First-principles data

Within DFT-HSE06, an iron atom occupying a gallium lattice site complexed with a beryllium interstitial defect in wurtzite gallium(III) nitride (charge +1, spin 2, about Cs symmetry, nucleus: Ga with 4 N at 1.92 to 1.96 Å, 2.98 Å from the atom with the most spin, mean of 2 alike) (remark: the isotropic part lacks core polarization) is found to have a Fermi contact term for ⁶⁹Ga of 9.14 MHz and a ⁶⁹Ga anisotropic hyperfine parameter b (A∥ = a + 2b) of 0.85 MHz. A tungsten interstitial defect in zincblende gallium(III) arsenide (charge +1, spin 1/2, about C3v symmetry, nucleus: Ga with 4 As at 2.40 to 2.59 Å and 1 W at 2.58 Å, 2.58 Å from the atom with the most spin, mean of 3 alike) was studied in DD-PBE0 on HSE06 geometries (remark: the isotropic part lacks core polarization), where its Fermi contact term for ⁶⁹Ga equals -40.0 MHz and its ⁶⁹Ga anisotropic hyperfine parameter b (A∥ = a + 2b) equals -1.33 MHz. Within r²SCAN on HSE06 geometries, a sulfur atom occupying an oxygen lattice site complexed with a sulfur atom occupying an oxygen lattice site in β-gallium(III) oxide (charge +1, spin 1/2, on the O site with 3 Ga at a mean 1.91 Å and the O site with 3 Ga at a mean 1.91 Å, about Ci symmetry, nucleus: Ga with 5 O at 1.91 to 2.12 Å and 1 S at 2.31 Å, 2.31 Å from the atom with the most spin, mean of 2 alike) (remark: this charge is never the stable one; the isotropic part lacks core polarization; in a test radical the isotropic part was over 25% off the all-electron value) is found to have a Fermi contact term for ⁶⁹Ga of -39.2 MHz and a ⁶⁹Ga anisotropic hyperfine parameter b (A∥ = a + 2b) of 1.08 MHz. Within DFT-HSE06, a tellurium atom occupying a phosphorus lattice site complexed with a hydrogen interstitial defect in zincblende gallium(III) phosphide (F-43m, No. 216) (charge +1, spin 1/2, about Cs symmetry, nucleus: Ga with 4 P at 2.36 to 2.62 Å, with the most spin) (remark: this charge is never the stable one; the isotropic part lacks core polarization) is found to have a Fermi contact term for ⁶⁹Ga of 1216 MHz and a ⁶⁹Ga anisotropic hyperfine parameter b (A∥ = a + 2b) of 65.5 MHz. A gallium atom occupying an aluminum lattice site complexed with a zinc atom occupying an aluminum lattice site in α-aluminum oxide (charge +1, spin 1, about C1 symmetry, nucleus: Ga with 6 O at 1.88 to 2.08 Å, part of the defect, 4.92 Å from the atom with the most spin) was studied in DFT-HSE06 (remark: HSE06, which gave the structure, may spread the hole too far; the isotropic part lacks core polarization), where its Fermi contact term for ⁶⁹Ga equals -14.8 MHz and its ⁶⁹Ga anisotropic hyperfine parameter b (A∥ = a + 2b) equals 0.55 MHz.